Crystal & System & Theory & Remark & Result \\
\hline
free-standing (110) slab of monoclinic (P21/c) ZrO$_{2}$ with 8 cation layers & O → 2 F substitution, 2 per 39 Å² on each side & LDA on r2SCAN+rVV10 geometries & not checked against measurements & specific surface energy (mean of both faces, relative to the crystal and free HF and H2O at 0 K) -0.32 J/m2; energy measured from bulk monoclinic (P21/c) and reservoirs of free HF and H$_{2}$O at 0 K -95.6 meV per cation; ΔE$_{rxn}$ per O exchanged for 2 F (clean-slab reference, HF consumed, H$_{2}$O formed, negative if favored) -2.263 eV; abs. face-to-face vacuum-level offset 0.00 eV \\
vacuum-separated HfO$_{2}$ (100) slab containing 6 cation planes and constructed from the nonpolar orthorhombic structure (space group Pbcn) & indexing cell 4.9 Å × 5.7 Å × 5.2 Å, HF uptake of 1 per 30 Å² per side & LDA on r2SCAN+rVV10 geometries & not checked against measurements & specific surface energy (mean of both faces, relative to the crystal and free HF at 0 K) 0.63 J/m2; E$_{form}$ from bulk monoclinic P21/c and free molecular HF at 0 K 379.8 meV per cation; relative energy of the parent bulk polymorph, referenced to bulk monoclinic P21/c 184.9 meV per cation; mean HF uptake energy per molecule, relative to the adsorbate-free film (negative if downhill) -2.771 eV \\
vacuum-separated Hf$_{0.5}$Zr$_{0.5}$O$_{2}$ (100) slab containing 5 cation planes and constructed from the nonpolar orthorhombic structure (space group Pbcn) & indices defined for lattice constants 4.9, 5.7, 5.2 Å, hafnium and zirconium occupying alternate planes, nothing adsorbed & one-shot HSE06 on r2SCAN+rVV10 orbitals and geometries & not checked against measurements & specific surface energy (mean of both faces) 1.89 J/m2; ΔE vs. bulk monoclinic (P21/c) 780.7 meV per cation; relative energy of the parent bulk polymorph, referenced to bulk monoclinic P21/c 82.2 meV per cation \\